Calculations on UOsGa5 (space group P4/mmm) with HSE06 yield a net magnetic moment μ of 0.00 μB/atom.
With r2SCAN, we obtain for MnCo2Al3 (space group P4/mmm) (remark: doubtful: the cell isn't fully relaxed) an electronic DOS in a window of about ±0.2 eV centered on the Fermi energy of 0.507 states/eV per atom, a spin polarisation near the Fermi level of 15.83 % and a maximum site-projected spin moment of 2.712 μB.
Calculations on GeSc2Te4 (space group I-4m2) with r2SCAN yield an enthalpy of formation of -0.94 eV/atom.
With PET-OMat-S (machine-learned potential), we obtain for LuPtC2 (space group P4/nmm) a volume per atom of 13.0 Å³ per atom.
With BEEF-vdW, we obtain for LiIr2AgO6 (space group R3) a calculated Eg of 0.00 eV.
With PBEsol+DMFT, we obtain for Ru2CoSi (space group F-43m) (using the Fe2CoSi cell parameters) a largest local d moment surviving at long times in the paramagnet of 0.729 μB, a largest unscreened (instantaneous) d-shell local moment of 1.552 μB and a ratio of the quasiparticle effective mass to the band mass of 1.829.
With vdW-DF-cx, we obtain for ZrTi3Si3Ge (space group Pm) an enthalpy of formation of -0.80 eV/atom.
Calculations on Sn5Pb4Si (space group Cm) with HSE06 yield an electronic DOS in a window of about ±0.2 eV centered on the Fermi energy of 0.099 states/eV per atom.
Calculations on BaPb2Te3 (space group P-3m1) with r2SCAN yield a harmonic average of the effective mass of holes over crystal directions of 0.324 mₑ and a median optical transition energy E_med of 3.204 eV.
Calculations on In4SeS2 (space group R-3m) with LDA (remark: doubtful) yield an electronic DOS in a window of about ±0.2 eV centered on the Fermi energy of 0.394 states/eV per atom.
With PBEsol, we obtain for BaPdRhGe2 (space group F222) (F222 ordering) an electronic DOS in a window of about ±0.4 eV centered on the Fermi energy of 0.587 states/eV per atom and an energy per atom referenced to the I-4m2 atomic arrangement of -9.258 meV atom⁻¹.
With WC, we obtain for K2LiCrH6 (space group P-3m1) a maximum site-projected spin moment of 2.651 μB, a magnetocrystalline anisotropy energy (MAE, easy axis positive) of -0.009 meV atom⁻¹, a uniaxial magnetocrystalline anisotropy constant Ku (positive for easy axis) of -0.100 MJ/m³ and an element-resolved orbital moment for the most magnetic element of -0.021 μB.
With r2SCAN+SOC, we obtain for CaLaY2Te4 (space group P2/m) (under uniaxial strain of -0.8% in the [001] direction) a calculated Eg of 0.00 eV.
Calculations on CdZrN2 (space group P3m1) with RPA@r2SCAN yield an enthalpy of formation of -0.82 eV/atom.
With LDA, we obtain for Hf3N2 (space group R-3c) an electronic DOS in a window of about ±0.2 eV centered on the Fermi energy of 0.388 states/eV per atom.
With OFR2, we obtain for rock-salt HgSe (initial space group I4/mmm) an electronic DOS in a window of about ±0.2 eV centered on the Fermi energy of 0.527 states/eV per atom, an avg. Fermi velocity vF of 6.191 10⁵ m/s and a relative energy (rocksalt phase = 0) of 0.00 meV atom⁻¹.
Calculations on In5B2P5As2 (space group Imm2) with PBEsol yield a volume per atom of 21.5 Å³ per atom.
With OFR2, we obtain for Mg3TeSe2 (space group Immm) ((010) in-plane biaxial strain of +2%) a CBM effective mass of 0.27 mₑ.
With MS2, we obtain for RuIr3O8 (space group Immm) an electronic DOS in a window of about ±0.4 eV centered on the Fermi energy of 0.459 states/eV per atom.
Calculations on Pb4SSe2Te (space group R3m) (ordering with R3m symmetry, 20% of pairs unlike) with r2SCAN yield a volume per atom of 30.0 Å³ per atom.
Calculations on NbSnAs (space group P4/nmm) with PBEsol yield an enthalpy of formation of -0.17 eV/atom.
With HSE06+D3(BJ), we obtain for CSe2 (space group P4_2/mnm) (at a pressure of 1.5 GPa) a calculated Eg of 2.41 eV.
With WC, we obtain for BeMnS2 (space group I-42d) (at a pressure of 1.5 GPa) a net magnetic moment μ of 0.00 μB/atom.
With r2SCAN, we obtain for Au2ZnSnS4 (space group I-42m) (on the lattice of Ag2ZnSnS4) a reflectance (589 nm) of 26.04 %, a n at 589 nm of 2.810, an extinction coefficient at 589 nm of 0.825, a n at 193 nm of 2.207 and an extinction coefficient at 193 nm of 1.515.